DFT results

r2SCAN+D4 predicts that Bi substituting for Te (site 1 of 3) in Cd7S3SeTe3 (Cm) (1 in 9) (remark: doubtful: the moment doesn't fit the electron count, so bands are partly filled on this k-mesh) has a M_tot per cell of 0.750 Bohr magnetons and a largest on-site spin moment of 0.204 Bohr magnetons. TASK predicts that Cu substituting for Mn in RbMnI3 (P63/mmc) (1 in 6) has a M_tot per cell of 4 Bohr magnetons and a largest on-site spin moment of 4.508 Bohr magnetons. r2SCAN+D3(BJ)-ATM predicts that a neutral Y-on-Ru antisite in KYRuH6 (F-43m) (72-atom cell) has a M_tot per cell of 1 Bohr magnetons and a largest on-site spin moment of 0.147 Bohr magnetons. r2SCAN predicts that a gallium atom occupying a copper lattice site (Ga_Cu) (site 1 of 2) in CuPtF6 (P-1) (1-in-6 replacement) has a M_tot per cell of 4 Bohr magnetons and a largest on-site spin moment of 0.704 Bohr magnetons. LAK predicts that a sulfur atom occupying an oxygen lattice site (S_O) (2-fold site) in Sc2V2O7 (C2/m) (14.3% S doping) has a M_tot per cell of 2 Bohr magnetons and a largest on-site spin moment of 1.037 Bohr magnetons. PBEsol gives a barium atom occupying a lanthanum lattice site (Ba_La) (site 2 of 2) in La2YScO6 (Pm) (1-in-8 replacement) a M_tot per cell of 1 Bohr magnetons and a largest on-site spin moment of 0.129 Bohr magnetons. r2SCAN+D3(BJ) gives a neutral Bi vacancy in MgBi2Te4 (R-3m) (28-atom cell) (remark: doubtful: the moment doesn't fit the electron count, so bands are partly filled on this k-mesh) a M_tot per cell of 2.379 Bohr magnetons and a largest on-site spin moment of 0.412 Bohr magnetons. r2SCAN gives Ga substituting for Zn in BeZnS2 (I-42d) (1 in 8) (remark: doubtful) a M_tot per cell of 0.108 Bohr magnetons and a largest on-site spin moment of 0.036 Bohr magnetons. LDA gives Ga substituting for Zn in Ag2ZnI4 (Pmn21) (1 in 4) a M_tot per cell of 0.965 Bohr magnetons and a largest on-site spin moment of 0.307 Bohr magnetons. optPBE-vdW gives Bi substituting for Si in cubic CaSiO3 perovskite (Pm-3m) (1 in 8) a M_tot per cell of 0.924 Bohr magnetons and a largest on-site spin moment of 0.286 Bohr magnetons. r2SCAN+rVV10 gives a neutral I vacancy in a sheet of AcTlI (24-atom cell) a M_tot per cell of 1 Bohr magnetons and a largest on-site spin moment of 0.061 Bohr magnetons. SCAN+rVV10 gives C substituting for N in rock-salt YN (Fm-3m) (1 in 16) (remark: doubtful: the moment doesn't fit the electron count, so bands are partly filled on this k-mesh) a M_tot per cell of 0.778 Bohr magnetons and a largest on-site spin moment of 0.208 Bohr magnetons. TASK predicts that Cu substituting for Si in zinc-blende SiGe (F-43m) (1 in 27) (remark: doubtful) has a M_tot per cell of 0.250 Bohr magnetons and a largest on-site spin moment of 0.032 Bohr magnetons. PBEsol predicts that N substituting for O (next to 1 Ga and 2 Ta) in GaTaO4 (Cmmm) (1 in 16) has a M_tot per cell of 1 Bohr magnetons and a largest on-site spin moment of 0.551 Bohr magnetons. r2SCAN predicts that Pt substituting for Al (next to 1 C and 3 N) in Al6C3N2 (R-3m) (1 in 24) (remark: doubtful: the moment doesn't fit the electron count, so bands are partly filled on this k-mesh) has a M_tot per cell of 2.126 Bohr magnetons and a largest on-site spin moment of 0.783 Bohr magnetons. PBEsol predicts that a neutral vacancy on the gallium sublattice (V_Ga) (site 2 of 2) in GaBP2 (P3m1) (32-atom supercell) (remark: doubtful: the moment doesn't fit the electron count, so bands are partly filled on this k-mesh) has a M_tot per cell of 0.871 Bohr magnetons and a largest on-site spin moment of 0.050 Bohr magnetons. PBEsol predicts that a gallium atom occupying a silicon lattice site (Ga_Si) in Cu2FeSiSe4 (Fmm2) (1-in-4 replacement) (remark: doubtful) has a M_tot per cell of 0.095 Bohr magnetons and a largest on-site spin moment of 3.096 Bohr magnetons. PBEsol predicts that a neutral vacancy on the copper sublattice (V_Cu) in KH3Cu2S2O10 (C2/m) (36-atom supercell) has a M_tot per cell of 1 Bohr magnetons and a largest on-site spin moment of 0.490 Bohr magnetons. AM05 predicts that a nitrogen atom occupying an oxygen lattice site (N_O) (1-fold site) in SrCaS2O8 (P-3m1) (1-in-24 replacement) has a M_tot per cell of 1 Bohr magnetons and a largest on-site spin moment of 0.492 Bohr magnetons. r2SCAN+rVV10 gives a neutral vacancy on the calcium sublattice (V_Ca) in calcium molybdate (I4_1/amd) (48-atom supercell) a M_tot per cell of 2 Bohr magnetons and a largest on-site spin moment of 0.303 Bohr magnetons. r2SCAN+D3(BJ) predicts that a fluorine atom occupying an oxygen lattice site (F_O) (next to 1 Ge and 1 Si) in GeSiN2O (Pc) (1-in-8 replacement) has a M_tot per cell of 1 Bohr magnetons and a largest on-site spin moment of 0.130 Bohr magnetons. MS-B86bl predicts that a strontium atom occupying a tantalum lattice site (Sr_Ta) in M-yttrium tantalate (C2/c) (1-in-4 replacement) has a M_tot per cell of 3.001 Bohr magnetons and a largest on-site spin moment of 0.508 Bohr magnetons. HSE06 predicts that a germanium atom occupying a gallium lattice site (Ge_Ga) in CrGaF4 (C2/c) (1-in-6 replacement) has a M_tot per cell of 19 Bohr magnetons. PBEsol predicts that Cl substituting for S (next to 4 Zn) in MgZn2S3 (P31m) (1 in 18) (remark: doubtful) has a M_tot per cell of 0.276 Bohr magnetons and a largest on-site spin moment of 0.013 Bohr magnetons. HSEsol gives a neutral He interstitial in Ag6NiF8 (R-3) (30-atom cell) a M_tot per cell of 4 Bohr magnetons and a largest on-site spin moment of 1.770 Bohr magnetons. OFR2 gives an iodine atom occupying a tellurium lattice site (I_Te) (3-fold site) in BiTeO4 (P1) (1-in-8 replacement) (remark: doubtful) a M_tot per cell of 0.333 Bohr magnetons and a largest on-site spin moment of 0.067 Bohr magnetons. r2SCAN+rVV10 gives a nickel atom occupying a vanadium lattice site (Ni_V) (site 1 of 2) in V2CrGaO6 (R3) (1-in-8 replacement) a M_tot per cell of 3 Bohr magnetons and a largest on-site spin moment of 2.477 Bohr magnetons. SCAN+rVV10 gives a neutral vacancy on the aluminum sublattice (V_Al) (site 2 of 3) in In4GaAl3N8 (Cm) (32-atom supercell) (remark: doubtful: the cell, or its vacuum, may be too small for this result) a M_tot per cell of 0.999 Bohr magnetons and a largest on-site spin moment of 0.574 Bohr magnetons. PBEsol gives a neutral vacancy on the rubidium sublattice (V_Rb) in Rb2PdF3Br (Amm2) (28-atom supercell) a M_tot per cell of 1 Bohr magnetons and a largest on-site spin moment of 0.153 Bohr magnetons. r2SCAN gives N substituting for O (2-fold site) in SbTaO4 (Pnna) (3.12% N) a M_tot per cell of 1 Bohr magnetons and a largest on-site spin moment of 0.685 Bohr magnetons. N12 gives a zinc atom occupying a tantalum lattice site (Zn_Ta) in cubic double perovskite strontium aluminum tantalate (1-in-4 replacement) (remark: doubtful) a M_tot per cell of 3.001 Bohr magnetons. SOGGA gives a nitrogen atom occupying an oxygen lattice site (N_O) (site 3 of 3) in La2CrO6 (C2/c) (1-in-24 replacement) a M_tot per cell of 1 Bohr magnetons and a largest on-site spin moment of 0.529 Bohr magnetons.